| compound | symmetry | case | method | remark | result |
|---|---|---|---|---|---|
| rock-salt scandium nitride | Fm-3m, #225 | (110) facet, d_slab = 6.3 Å | LDA | - | electron affinity (EA) 3.0 eV |
| Al2NP | R-3m, #166 | (10-10) facet, d_slab = 4.6 Å | revPBE | - | WF 4.8 eV |
| Li2O | Fm-3m | (111) surface, 5.3 Å film | r2SCAN | - | surface energy per unit area 0.7 J/m^2 |
| WMoAl10 | P312, #149 | - | LDA | - | density of states N(E) averaged over approximately EF ± 0.4 eV 0.199 states/eV per atom |
| titanium monoboride | Pnma, #62 | - | PBEsol | - | density of states N(E) averaged over approximately EF ± 0.4 eV 0.531 states/eV per atom |
| In2AlAs2Sb | P3m1, #156 | - | PET-OMAD-S (machine-learned potential) | - | volume 28 Å³ per atom |
| indium monotelluride | - | neutral Te vacancy (VTe) in a sheet, 36 atoms/cell | PBEsol | - | height difference Δz between the highest and lowest atoms 5.940 Å; average outward relaxation of the first-neighbor shell around the defect -0.406 Å; maximum host-atom displacement Δr_max 0.482 Å |
| rock-salt niobium carbide | - | neutral Nb vacancy (VNb), 54 atoms/cell | r2SCAN | - | average outward relaxation of the first-neighbor shell around the defect 0.039 Å; maximum host-atom displacement Δr_max 0.066 Å |
| B11 TiAu | - | Zr dopant on a Ti site (ZrTi), 1 of 16 replaced | r2SCAN | - | density of states N(E) averaged over approximately EF ± 0.4 eV 0.549 states/eV per atom |
| TaNbP2 | Pc, #7 | - | WC | doubtful: it includes the strain energy of another functional's geometry | formation energy per atom -1.1 eV/atom |
| GeSiN2O | Cc, #9 | Al dopant on a Ge site (AlGe), dopant: Al, 16.7% | LDA | - | lattice constant a 9.144 Å; b 5.637 Å; c lattice constant 4.979 Å; ⟨dNN⟩ (dopant site, 4-fold coordination) 1.814 Å; change in average atomic volume 1.205 % |
| Ti2NbVGe8 | C222, #21 | - | SevenNet-l3i5 (machine-learned potential) | - | bulk modulus B 115 GPa |
| NaCl-type strontium oxide | - | (001) facet, d_slab = 15.6 Å | SevenNet-0 (machine-learned potential) | - | surface energy per unit area 0.5 J/m^2 |
| VGe2Sb | R3m, #160 | - | PBEsol | - | computed E_gap 0.0 eV |
| Cd3ZnSe2Te2 | P3m1, #156 | neutral Te on the Se site (TeSe) (next to 3 Cd and 1 Zn), 32 atoms/cell | HSE06@PBE | - | computed largest Eg near the Fermi energy 0.783 eV; computed gap between the highest occupied and lowest unoccupied levels 0.783 eV |
| yttrium niobate | P2_1, #4 | neutral Li at an interstitial site (Li_i), 24 atoms/cell | TPSS | - | net spin magnetisation per cell 0.979 Bohr magnetons; largest local magnetic moment (spin contribution) 0.362 Bohr magnetons |